At the Slack's formula on r2SCAN's elastic constants level, CrFKO4Zn (Pna21) shows a phonon thermal conductivity at room temperature (Slack model) of 0.9 W m⁻¹ K⁻¹.
At the Slack's formula on r2SCAN's elastic constants level, yttrium tungstate (P-1) shows a phonon thermal conductivity at room temperature (Slack model) of 1.3 W m⁻¹ K⁻¹.
At the Slack's formula on r2SCAN's elastic constants level, α-AlF3 (R-3c) shows a phonon thermal conductivity at room temperature (Slack model) of 68.4 W m⁻¹ K⁻¹. In experiments on AlF3 (phase not stated), the thermal conductivity is 0.31 W/(m K) (cross-plane, 0.194-0.544 um film on sapphire).
At the Slack's formula on r2SCAN+rVV10's elastic constants level, DyOSi3 (P-3m1) shows a phonon thermal conductivity at room temperature (Slack model) of 10.7 W m⁻¹ K⁻¹.
At the Slack's formula on r2SCAN's elastic constants level, β-silylpotassium shows a phonon thermal conductivity at room temperature (Slack model) of 0.9 W m⁻¹ K⁻¹.
According to Slack's formula on r2SCAN+U's elastic constants, CuMg5O6 (C2) has a phonon thermal conductivity at room temperature (Slack model) of 16.1 W m⁻¹ K⁻¹.
At the Slack's formula on r2SCAN's elastic constants level, Cs2PbZn (Cmcm) shows a phonon thermal conductivity at room temperature (Slack model) of 0.1 W m⁻¹ K⁻¹.
According to Slack's formula on r2SCAN's elastic constants, AsLaNiO6 (P6322) has a phonon thermal conductivity at room temperature (Slack model) of 3.9 W m⁻¹ K⁻¹.
According to Slack's formula on r2SCAN's elastic constants, GaGe2LiN4 (I-42m) has a phonon thermal conductivity at room temperature (Slack model) of 25.5 W m⁻¹ K⁻¹.
At the Slack's formula on r2SCAN's elastic constants level, zinc-blende CdS (F-43m) shows a phonon thermal conductivity at room temperature (Slack model) of 2.4 W m⁻¹ K⁻¹. Experiment gives CdS (P63mc) a thermal conductivity of 15.9 W/(m K) (287 K).
According to Slack's formula on r2SCAN+U's elastic constants, CuAu2O4 (I41/a) has a phonon thermal conductivity at room temperature (Slack model) of 0.8 W m⁻¹ K⁻¹.
At the Slack's formula on r2SCAN's elastic constants level, scandium oxyfluoride (P21/m) shows a phonon thermal conductivity at room temperature (Slack model) of 12.9 W m⁻¹ K⁻¹.
At the Slack's formula on r2SCAN's elastic constants level, PbPdTi (P-4m2) shows a phonon thermal conductivity at room temperature (Slack model) of 0.6 W m⁻¹ K⁻¹.
At the Slack's formula on r2SCAN's elastic constants level, spinel magnesium cobaltite shows a phonon thermal conductivity at room temperature (Slack model) of 7.0 W m⁻¹ K⁻¹.
According to Slack's formula on r2SCAN's elastic constants, S6ScTa3 (R32) has a phonon thermal conductivity at room temperature (Slack model) of 6.2 W m⁻¹ K⁻¹.
According to Slack's formula on r2SCAN's elastic constants, ordoñezite (zinc antimonate) has a phonon thermal conductivity at room temperature (Slack model) of 8.9 W m⁻¹ K⁻¹.